First-principles data

| crystal | system | functional | remark | final-state energy with products adsorbed, relative to reactants at infinite separation [eV] |
|---|---|---|---|---|
| amorphous HfO2 with 6.7 OH/nm² | reaction GaCl3 → GaCl2* + Cl* at a full inhibitor layer of aniline (bound by aniline + OH* → C6H6N* + H2O; 4.2 per nm²), less one molecule per cell,, 1.19 nm² cell | ωB97M-V//r2SCAN+rVV10 | not checked against measurements; in the adsorbed product the ligand only bridges to the surface; one patch of a glass that a learned potential made | -0.97 |